Compound	Symmetry	System	Theory	Calculated band gap [eV]
Al3As2Sb	P3m1	+3% shear strain between [11-20] and [1-100]	GW (G0W0 from LDA)	0.94